* pristine α-Al$_2$O$_3$(0001), ligand transfer O* + BF3 → O-BF2* + F*, which hands F to a top Al atom (originally bonded to 3 O), 1.37 nm² slab cell: r2SCAN+rVV10 Bader charge of the reacting O atom at the transition state -1.72 e, Bader charge of the reacting Al atom at the transition state 2.59 e, Bader charge of the reacting B atom at the transition state 2.48 e, Bader charge of the reacting F atom at the transition state -0.86 e
* SiO$_2$(101) (α-cristobalite, 4.9 single silanols/nm²), reaction Si-O-H* + Sn(NMe2)4 → Si-O-Sn(NMe2)3* + HNMe2 (next cycle's ligand exchange; following O-H* + SiCl4 → O-SiCl3* + HCl and then O-SiCl3* + H2O → O-SiCl2(OH)* + HCl and then O-SiCl2(OH)* + H2O → O-SiCl(OH)2* + HCl and then O-SiCl(OH)2* + H2O → O-Si(OH)3* + HCl; the grafted Si is bonded to one O of the surface), A$_{cell}$ = 1.63 nm²: r2SCAN+rVV10 (remark: charges from the smooth valence density) Bader charge of the reacting O atom at the transition state -1.50 e, Bader charge of the reacting H atom at the transition state 0.60 e, Bader charge of the reacting Sn atom at the transition state 2.11 e, Bader charge of the reacting N atom at the transition state -1.25 e